r²SCAN run on Cs12Cu11O12 (C2) (remark: the magnetic order is undecided) finished: net moment = 0.0 μB per atom
r2SCAN+rVV10 run on BaRaS₄Si (#62) finished: energy of formation = -1.9 eV per atom
r2SCAN+rVV10 run on bismuth indium gallium oxide Bi₂InGaO₆ (#6) finished: energy of formation = -1.6 eV per atom
r2SCAN+U run on potassium scandium vanadium oxide KScV₃O₅ (#160) finished: energy of formation = -2.4 eV per atom
r²SCAN run on intermetallic Sr₃Ga₂Sn₂ (#71) finished: net moment = 0.0 μB per atom
PBE run on PrFe2SiC (Cmcm) finished: density = 6.85 g/cm³, energy above competing phases = 16 meV/atom, states at Fermi level = 0.70 per eV per atom
r²SCAN run on BNSc₃ (#63) finished: volume = 15 Å³ per atom
r²SCAN run on SrZnSn (P63/mmc) finished: energy of formation = -0.6 eV per atom
r²SCAN run on lithium barium bromide LiBaBr₃ (#40) finished: energy of formation = -2.2 eV per atom
r2SCAN+U run on magnesium iron fluoride MgFe₂F₇ (#1) finished: theoretical band gap = 1.0 eV
r2SCANh run on Li2MgCdAs2 (P-4m2) finished: theoretical least direct gap = 1.80 eV, density = 4.17 g/cm³, energy above competing phases = 2 meV/atom
r²SCAN run on intermetallic MgIrZn (#62) finished: net moment = 0.0 μB per atom
r2SCAN+U run on lithium vanadium fluoride LiVF₃ (#148) finished: theoretical band gap = 3.5 eV
r²SCAN run on intermetallic MnZn₃ (#194) finished: theoretical band gap = 0.0 eV
r2SCAN+rVV10 run on CaCu3O4 (Cmmm) finished: shear modulus = 49 GPa, Young's modulus = 128 GPa
r²SCAN run on niobium vanadium oxide NbVO₂ (#166) finished: shear modulus = 131 GPa, Young's modulus = 329 GPa
HSE06 run on OSrTeZn (#186) finished: volume = 24 Å³ per atom
r²SCAN run on cesium magnesium fluoride CsMgF₃ (#194) finished: volume = 18 Å³ per atom
HSE06 run on FO₂V (#14) finished: theoretical band gap = 3.1 eV
r²SCAN run on cesium thallium vanadium fluoride Cs₂TlVF₆ (#225) finished: theoretical band gap = 1.1 eV
vdW-DF-cx run on titanium sulfide TiS₃ (#11) finished: net moment = 0.0 μB per atom
r²SCAN run on B2 RhY (#221) finished: shear modulus = 36 GPa, Young's modulus = 99 GPa
r²SCAN run on CsFe2P2 (I4/mmm) finished: density = 4.62 g/cm³, energy above competing phases = -49 meV/atom, cohesive energy = 3.85 eV/atom
PBE run on pyrite-type RhS₂ finished: net moment = 0.0 μB per atom
evGW0 run on BNa₂O₃Rb (#59) finished: theoretical band gap = 6.8 eV
r²SCAN run on cesium sodium magnesium oxide CsNaMgO₂ (#15) finished: density = 4.21 g/cm³, energy above competing phases = 18 meV/atom, cohesive energy = 3.74 eV/atom
PBE run on bismuth vanadium oxide BiVO₄ (#11) finished: density = 5.47 g/cm³ [expt.: BiVO4 (pucherite, Pbcn): density 6.57 g/cm³ (calculated from X-ray cell)]
r²SCAN run on chromium cobalt gallium silicide Cr₄CoGaSi₂ (#140) finished: density = 6.31 g/cm³, energy above competing phases = 92 meV/atom, cohesive energy = 4.01 eV/atom, states at Fermi level = 0.54 per eV per atom
r²SCAN run on rubidium nickel oxide Rb₃NiO₃ (#38) finished: lead of parallel spins over the best other order = -7 meV per magnetic atom
r2SCAN+U run on bismuth nickel cobalt oxide Bi₄NiCoO₈ (#85) finished: net moment = 0.0 μB per atom
rev-vdW-DF2 run on OH2Cl2 (Cm) finished: density = 1.87 g/cm³, energy above competing phases = 52 meV/atom
PBE run on titanium iron hydride TiFeH₆ (#186) finished: volume = 7 Å³ per atom